- gaseous SeMe(vinyl), name: methyl(vinyl)selenium: ωB97M-V//ωB97X-D3(BJ) (remark: not checked against measurements; the ion is at best metastable) adiabatic electron affinity (AEA) with the anion as a loose complex of fragments -0.44 eV, VDE of the anion (dissociated into weakly bound fragments) 2.16 eV
- native cobalt oxide, modelled as wurtzite CoO(0001) with 5.7 bridging OH/nm², reaction HfCl4 → HfCl3* + Cl* at a full inhibitor layer of butanethiol (bound by BuSH + OH* → C4H9S* + H2O; 5.7 per nm²), less one molecule per cell,, A = 1.40 nm², P = 10 Pa: transition-state theory on HSE06-D3(BJ)//r2SCAN+rVV10 (remark: not checked against measurements; from a constrained structure, not a true saddle; in the adsorbed product the ligand only bridges to the surface; other bonds change too; the top may be a constrained point on the way into the layer; with estimated vibrations) log10 of net reaction events per site per second at 150 °C, disregarding competing reactions -7.5, log10 of net reaction events per site per second at 250 °C, disregarding competing reactions -5.9, log10 of net reaction events per site per second at 350 °C, disregarding competing reactions -5.0
- interstitial O in amorphous InGaZnO4, charge -2, as an oxide ion, with O bonded to Ga at 1.89 Å, In at 2.17 Å, In at 2.31 Å, In at 2.39 Å: DFT (r2SCAN) (remark: a learned potential made the glass) highest harmonic vibrational frequency of the defect atoms (host fixed) 564 cm-1, net atomic charge of that O from Bader analysis -1.31 e
- gaseous AgCl: PBE0-D3(BJ) μ 5.67 D, highest occupied molecular orbital (HOMO) energy -7.58 eV, calculated HOMO–LUMO gap 4.43 eV, zero-point vibrational energy 2.0 kJ/mol, absolute entropy at 298 K (standard state) 246 J/(mol K), harmonic frequency of the strongest IR band 333 cm-1